Calculated properties

V2PtS4Se2 (space group P3m1) (using the Sn2PtS4Se2 cell parameters) was studied in DFT-LDA, where its D(E) averaged from about 0.2 eV below to about 0.2 eV above EF equals 0.753 states/eV per atom, its spin polarization near EF equals 85.73 % and its maximum local spin moment equals 1.249 μ_B.
Within PBEsol+SOC, IrRu (space group Pm-3m) is found to have a D(E) averaged from about 0.2 eV below to about 0.2 eV above EF of 1.888 states/eV per atom and a maximum local spin moment of 0.042 μ_B.
GaZn2Ge (space group R3m) (using the GaAl2Ge cell parameters) was studied in DFT-LDA, where its D(E) averaged from about 0.2 eV below to about 0.2 eV above EF equals 0.387 states/eV per atom and its Fermi velocity averaged over the Fermi surface equals 11.02 10⁵ m/s.
Within r2SCAN meta-GGA, RhIn2 (space group Cmc2_1) is found to have a D(E) averaged from about 0.2 eV below to about 0.2 eV above EF of 0.403 states/eV per atom.
TiCu2Ga (space group P4/mmm) was studied in r2SCAN meta-GGA, where its D(E) averaged from about 0.2 eV below to about 0.2 eV above EF equals 0.908 states/eV per atom, its Fermi velocity averaged over the Fermi surface equals 3.388 10⁵ m/s, its directionally averaged bare plasma frequency equals 4.996 eV, its ħω_p,ab equals 4.127 eV, its c-axis Drude plasma frequency equals 6.390 eV and its direction-averaged ρλ equals 7.937 10⁻¹⁶ Ω m².
ordered Si1.5Ge0.5C (space group Imm2) was studied in HSEsol+SOC, where its D(E) averaged from about 0.2 eV below to about 0.2 eV above EF equals 0.112 states/eV per atom.
Heusler TiPd2Sn was studied in WC, where its D(E) averaged from about 0.2 eV below to about 0.2 eV above EF equals 0.610 states/eV per atom and its Fermi velocity averaged over the Fermi surface equals 3.435 10⁵ m/s.
Within DFT (PBEsol), TiPtAu (space group I4mm) is found to have a D(E) averaged from about 0.2 eV below to about 0.2 eV above EF of 0.471 states/eV per atom, a Fermi velocity averaged over the Fermi surface of 3.995 10⁵ m/s, a VRH shear modulus G of 58.68 GPa, a VRH Young's modulus of 160.5 GPa, a c11 of 236.8 GPa and a c12 of 214.1 GPa.
Within r2SCAN meta-GGA, AgGa2Ge (space group P4/mmm) (remark: doubtful: it relaxed to a cell whose proportions differ from the given one's by over 8%) is found to have a D(E) averaged from about 0.2 eV below to about 0.2 eV above EF of 0.327 states/eV per atom, a Fermi velocity averaged over the Fermi surface of 12.17 10⁵ m/s, a VRH shear modulus G of 4.41 GPa, a VRH Young's modulus of 12.96 GPa, a c11 of 80.32 GPa and a c12 of 68.87 GPa.
Within HSE06 hybrid DFT, YPt2Zn3 (space group Imm2) (on the lattice of YPt2Au3) is found to have a D(E) averaged from about 0.2 eV below to about 0.2 eV above EF of 0.311 states/eV per atom.
Within r2SCAN meta-GGA, AlP (space group P-6m2) is found to have a D(E) averaged from about 0.2 eV below to about 0.2 eV above EF of 0.273 states/eV per atom, a Fermi velocity averaged over the Fermi surface of 12.33 10⁵ m/s and a relative energy vs. the sphalerite-type polymorph of 611.6 meV atom⁻¹.
Within DFT (PBEsol), TiRuGa (space group P-62m) is found to have a D(E) averaged from about 0.2 eV below to about 0.2 eV above EF of 0.379 states/eV per atom, a VRH shear modulus G of 87.87 GPa, a VRH Young's modulus of 229.1 GPa, a c11 of 309.2 GPa, a c12 of 163.3 GPa and a c13 of 139.5 GPa.
ordered MnS0.25Te0.75 (space group R3m) (using the Zn4STe3 cell parameters) was studied in DFT (PBEsol), where its D(E) averaged from about 0.2 eV below to about 0.2 eV above EF equals 0.745 states/eV per atom, its spin polarization near EF equals -30.82 % and its maximum local spin moment equals 4.164 μ_B.
Within r2SCAN meta-GGA, ZrTi2AgN (space group P4/mmm) is found to have a D(E) averaged from about 0.2 eV below to about 0.2 eV above EF of 0.791 states/eV per atom.
LuTaAs2 (space group P6_3/mmc) was studied in optB88-vdW, where its D(E) averaged from about 0.2 eV below to about 0.2 eV above EF equals 0.064 states/eV per atom.
Nb3CrC4 (space group Pm-3m) (ε_biax = +2% in the (001) plane) was studied in DFT (PBEsol), where its D(E) averaged from about 0.2 eV below to about 0.2 eV above EF equals 0.362 states/eV per atom, its spin polarization near EF equals 2.07 %, its maximum local spin moment equals 1.964 μ_B, its strain-induced change in total energy equals 18.91 meV atom⁻¹ and its mean in-plane stress σ∥ (positive = tensile) equals 13.66 GPa.